Computed values

[DFT-r2SCAN] D022 TiAl₃, Mo substitutional on Ti, 1 of 9 replaced: substitution energy E_sub = 0.15 eV